Computed values

InGaZnO₄ (Imma, orthorhombic)
functional: r2SCAN+D4
formation energy: -1.90 eV per atom

Cs₆Te₂SeS (P3, trigonal)
functional: r2SCAN
formation energy: -1.22 eV per atom

Cd₃Be₃Se₅Te (P3m1, trigonal)
functional: r2SCAN
formation energy: -0.68 eV per atom

ZrTaSi (I4/mmm, tetragonal)
functional: optB88-vdW
formation energy: -0.66 eV per atom

MoMn₂Si (Fm-3m, cubic)
functional: HSE06
remark: doubtful: it includes the strain energy of another functional's geometry
formation energy: 0.47 eV per atom

NbSiP (P4/nmm, tetragonal)
functional: r2SCAN
formation energy: -0.72 eV per atom

Pb₃SnSe₃Te (R3m, rhombohedral)
functional: SCAN+rVV10
remark: doubtful: it includes the strain energy of another functional's geometry
formation energy: -0.46 eV per atom

CsTlGeCl₅Br (Imm2, orthorhombic)
functional: mBEEF
formation energy: -1.32 eV per atom